1. CoRuP₂ (P2₁/m): HSE06 density of electronic states g(E) within roughly 0.4 eV on either side of the Fermi level 0.181 states/eV per atom
2. Mg2Al3GaGe2N8 (Cm): PET-OMAD-S (machine-learned potential) K_0 162 GPa
3. In₄AsSb₃ (P1̄), As-site P (PAs), 1/4 substitution: GGA-PBEsol density of electronic states g(E) within roughly 0.4 eV on either side of the Fermi level 0.539 states/eV per atom
4. NaSr₂TlCl₆ (R3), Sr-site Ag (AgSr) (site 2 of 2), 1/8 substitution: MVS M_tot per cell 0.997 Bohr magnetons, largest local spin magnetic moment μ_spin 0.269 Bohr magnetons
5. La₂RhBi₄ (P4̄m2), Bi-site Si (SiBi) (site 2 of 3), 1/16 substitution: TM (remark: doubtful: it includes the strain energy of another functional's geometry) substitution energy 1.35 eV
6. FrMnSb (P4/nmm), Ge substituting for Sb, 1 in 8: HISS calculated largest E_g near the Fermi energy 0.470 eV, calculated energy separation between the highest filled and lowest empty states 0.423 eV, M_tot per cell 1 Bohr magnetons, largest local spin magnetic moment μ_spin 4.696 Bohr magnetons
7. θ-Al2Cu (I4/mcm), Ni substituting for Al, 3.12% Ni: GGA-PBEsol density of electronic states g(E) within roughly 0.4 eV on either side of the Fermi level 0.353 states/eV per atom
8. Y₃ZrRh₄ (P4/mmm), neutral Y-site vacancy (VY) (14-fold site), 32-atom host supercell, chemical potentials taken from the elemental phases: HSE06 (remark: doubtful: it includes the strain energy of another functional's geometry) E_f 3.19 eV
9. Sn5CdTe5Se (Cm): r²SCAN mean atomic volume 31.4 Å³/atom
10. LiCa₄B₃N₆ (Im3̄m), neutral B-site vacancy (VB), 28-atom supercell: r²SCAN+D3(BJ) calculated largest E_g near the Fermi energy 1.548 eV, calculated energy separation between the highest filled and lowest empty states 0.000 eV
11. Ti₃S₄Se₂ (P3m1), Se-site Te (TeSe) (site 2 of 2), 1/8 substitution: HISS density of electronic states g(E) within roughly 0.4 eV on either side of the Fermi level 0.113 states/eV per atom
12. V₅Cr(101̄0) surface (P6₃/mmc), d_slab = 12.8 Å: r²SCAN mean distance to the closest neighbouring atom 2.461 angstrom, geometric slab thickness excluding atomic radii 11.63 angstrom, min. internuclear distance 2.270 angstrom
13. MnAsSe₄, two-dimensional crystal: GAM work function Φ 5.14 eV
14. CuZnAs (P3̄m1): PET-MAD-S 1.6 (machine-learned potential) enthalpy of formation -0.05 eV atom⁻¹
15. Zr₅Ru₄Cu (P4/mmm): LDA (remark: doubtful: it includes the strain energy of another functional's geometry) enthalpy of formation -0.53 eV atom⁻¹
16. La6CoZn2 (P-62m), neutral La vacancy (14-fold site), 27-atom cell: GGA-PBEsol density of electronic states g(E) within roughly 0.4 eV on either side of the Fermi level 1.150 states/eV per atom